Computed values

At the TASK on r²SCAN geometries level, F-43m BAs with [Mg_B] = 1.1×10²¹ cm⁻³ (3.12% of B sites) (neutral dopants arranged periodically, fixed undoped r2SCAN cell, without spin-orbit interaction) (remark: the same calculation in HSE06 missed its lab check) shows a theoretical energy gap change due to doping, between the band edges of host character of -0.164 eV.